Simulation summary

Crystal, Symmetry, Case, Theory, Remark, Result
RuY2Ca, "P4/mmm, #123", -, DFT (PBEsol), -, B0 49 GPa
HgCdTe2, "P3m1, #156", -, hybrid DFT (HSE06), -, enthalpy of formation -0.44 eV atom⁻¹
monoclinic As2Te3, -, "-4.5% uniaxial deformation along [001], cell otherwise fixed", r2SCAN+D3(BJ)+SOC, -, strain-induced change in total energy 9.020 meV per atom; uniaxial stress σ (positive in tension) -2.311 GPa
ZnAgSb, P4/nmm, -, DFT (PBEsol), without LO-TO splitting, highest optical phonon frequency at Γ 168 cm^-1
NiPdO2, "R-3m, #166", under biaxial strain of +0.5% in the (0001) plane, hybrid DFT (HSE06), -, electronic DOS in a window of about ±0.2 eV centered on the Fermi energy 0.457 states/eV per atom; average Fermi velocity 3.830 10⁵ m/s; strain-induced change in total energy 0.552 meV per atom; average in-plane stress (tensile positive) 1.634 GPa
MgSrS2O8, "P-3m1, #164", -, DFT (PBEsol), doubtful, hole effective mass mh* harmonically averaged over directions 2.337 mₑ
anticotunnite Li2S, -, "-1.5% (100) biaxial strain, out-of-plane dimension fixed", DD-r2SCANH, -, theoretical Eg 5.95 eV
InCuZnMgS4, "I-4, #82", -, r2SCAN+D3(BJ)-ATM, -, conduction-band effective mass 0.20 mₑ
V3S2, "I4/mmm, #139", -, rVV10, without LO-TO splitting, highest optical phonon frequency at Γ 392 cm^-1
Y2SiMoO8, I-4, "+2.4% biaxial strain in the (001) plane, other dimensions held", HISS+SOC, -, theoretical direct band gap 4.386 eV
Al6Cu2YLa, "Amm2, #38", -, r2SCAN+SOC, -, volume per atom 18.8 Å³ per atom
Cr4Ru, I4/m, "+2% biaxial strain in the (001) plane, other dimensions held", PET-OMAD-S (machine-learned potential), -, strain-induced change in total energy 16.61 meV per atom; average in-plane stress (tensile positive) 10.93 GPa
Ruddlesden-Popper ZrBa2O4, "I4/mmm, #139", +2% axial strain in the [100] direction, rigid-ion Morse (force field), -, strain-induced change in total energy 4.793 meV per atom; uniaxial stress σ (positive in tension) 4.362 GPa
Zn3Ca2O5, "R3m, #160", -, DFT (LDA), -, enthalpy of formation -2.11 eV atom⁻¹
ZnCaAsH, "R-3m, #166", -, hybrid DFT (HSE06), -, theoretical Eg 1.48 eV
MoVSe3Te, "P3m1, #156", lattice fixed to that of TaMoSe3Te, HSE06+D3(BJ), -, electronic DOS in a window of about ±0.2 eV centered on the Fermi energy 0.100 states/eV per atom; spin polarisation in the vicinity of the Fermi level 44.34 %; max. atomic spin moment ms 1.290 μB
Pb2GeSn, "P3m1, #156", under biaxial strain of -1.6% in the (0001) plane, PET-OMat-S (machine-learned potential), without LO-TO splitting, highest optical phonon frequency at Γ 168 cm^-1
Al2B3P4N, "R3m, #160", -, DFT (r2SCAN), -, electronic DOS in a window of about ±0.2 eV centered on the Fermi energy 0.052 states/eV per atom
Fe2Si, "P-3m1, #164", under +1.5% shear between [0001] and [11-20], DFT (PBEsol), -, magnetic moment 0.67 μ_B/atom
AlWO4, "C2/m, #12", "+2% (001) biaxial strain, out-of-plane dimension fixed", DFT (PBEsol), -, lowest zone-centre optic mode frequency (negative when imaginary) 147.2 cm^-1
Bi2Mg2Ca, "P-3m1, #164", -, vdW-DF3-opt2, -, theoretical direct band gap 0.579 eV
ZnCd3S4, "R3m, #160", -, DFT (r2SCAN), -, cell length a 4.059 Å; c-axis lattice parameter 40.17 Å; ρ_calc 4.614 g/cm³; mean nearest-neighbor separation 2.463 Å
GaAlB2N4, R3m, +1% biaxial strain in the (0001) plane, BLYP, -, volume per atom 8.9 Å³ per atom
CdPb2S2Te, "Cm, #8", -, MACE-MPA-0 (machine-learned potential), -, highest phonon frequency at q = 0 for the cell used in the calculation 231.9 cm^-1